Simulation summary

titanium molybdenum ruthenium nitride (TiMo2RuN4) (P-3m1), O_N center (next to 3 Mo and 3 Ti), 1 in 16
functional: r2SCAN+SOC
remark: doubtful: the cells may differ in a second way, such as a distortion that only some of them made, so their differences needn't come from the stated change
density of states within about 0.4 eV of the Fermi level: 0.574 states/eV per atom

Mn2NiO8 (P-3), sheet, 1 layer
functional: rVV10
electron affinity: 7.35 eV

La-Pt-Ni-Al compound LaPtNiAl (R3m), neutral Ni_i center, 32-atom cell, from the pure elements
functional: GGA-PBEsol
formation energy: 0.58 eV

V2Mo (I4/mmm), (110) surface, 6.4 Å film
functional: mBEEF
density of states within about 0.2 eV of the Fermi level: 1.295 states/eV per atom

scandium indium sulfide (Sc4InS2) (Cmcm), neutral V_Sc center (10-fold site), 28-atom cell
functional: r2SCAN meta-GGA
largest shift of a host atom: 0.256 Å

TaSnSSe3 (P3m1), neutral Sn_S center, 24-atom cell
functional: r2SCAN+rVV10
density of states within about 0.4 eV of the Fermi level: 0.338 states/eV per atom

MnIr2Al3 (P4/mmm), (110) surface, 8.3 Å film
functional: PBEsol+DMFT
largest lasting moment of a d shell in the paramagnet: 3.664 μB
largest instantaneous moment of a d shell: 3.778 μB

Ti-Pt compound TiPt3 (I4/mmm)
functional: DFT-LDA
density of states within about 0.2 eV of the Fermi level: 0.627 states/eV per atom
mean Fermi velocity: 3.339 10⁵ m/s

ordered Hf0.25Ti0.75As0.5P0.5 (P3m1), Se_P center (next to 6 Ti), 1 in 8
functional: HSE06 hybrid DFT
substitution energy: 0.60 eV

Ni-Cu compound Ni5Cu7 (C2/m), Pt_Ni center (next to 10 Cu and 2 Ni), 1 in 15
functional: r2SCAN+rVV10
remark: doubtful: it includes the strain energy of another functional's geometry
substitution energy: -0.57 eV

Bi3TeSe3 (P2_1/m)
functional: HSE06 hybrid DFT
remark: doubtful: it includes the strain energy of another functional's geometry
formation energy: -0.24 eV/atom

Mg2NiO3 (P-3m1), (11-20) surface, 8.9 Å film
functional: PBEsol+U
largest spin moment on one atom: 1.769 μB